Simulation summary

Q: What does HSE06 give for Ta₃SiC [Cmcm, orthorhombic] (remark: doubtful: it includes the strain energy of another functional's geometry)?
A: The E_f is -0.7 eV/atom.

Task: estimate the HSE06 result for Sr2HfIrO6 [C2/m].
Answer: E_f -2.6 eV/atom

Task: estimate the HSE06 result for Co4AgSn5 [P4/mmm] (remark: doubtful).
Answer: E_f 0.2 eV/atom

Task: estimate the r²SCAN result for RhSrBaH₅ [Imm2, orthorhombic].
Answer: E_f -0.6 eV/atom

Task: estimate the SevenNet-l3i5 (machine-learned potential) result for Ni₅Ru₃ [Cmmm, orthorhombic].
Answer: E_f 0.1 eV/atom

Q: What does GGA-PBEsol give for AuNi₃S [Pm-3m, cubic]?
A: The E_f is 0.0 eV/atom.

Task: estimate the r²SCAN result for Sn₃Pb₃Se₄Te₂ [C2/m, monoclinic].
Answer: E_f -0.5 eV/atom

Task: estimate the GGA-PBEsol result for Sn₄Ag₃Co [P-3m1, trigonal].
Answer: E_f 0.0 eV/atom